Simulation summary

At the DFT-r2SCAN level, the C-H pair (C_Si–H_i) in α-quartz SiO2 in P3_221, #154 (charge +1, atom: C with 3 O at 1.28 to 1.29 Å, part of the defect) shows a Bader charge of C (ground state) of 2.42 e.